Simulation summary

isolated slab with 6 metal-atom layers built from bulk P42/nmc HfO₂ in the (001) orientation, Miller indices referred to a 3.6 × 3.6 × 5.2 Å cell, under +3% biaxial strain, clean surfaces, symmetry-constrained by one-shot HSE06 on r²SCAN+rVV10 orbitals and geometries (remark: not checked against measurements; keeps its phase only while its symmetry is held) → γ_surf (mean of both faces, relative to the equally strained crystal) 1.34 J/m², energy with respect to strain-free monoclinic bulk (P21/c) 642.1 meV per cation
rupture of the silicon–oxygen bond of the low-k organosilicate model compound Si(CH₃)₂(OH)-OH by the F⁻ anion in an aqueous medium, 3 additional explicit water molecules, 1 M etchant, associative mechanism by LC-ωPBE-D3(BJ)/SMD//B3LYP-D4 (remark: this method missed its lab check) → overall free-energy barrier ΔG‡ (25 °C, largest climb from the reactants or any earlier minimum) 105.9 kJ mol⁻¹, log10(k_Eyring/s⁻¹) per bond at 25 °C with 1 mol/L etchant -5.8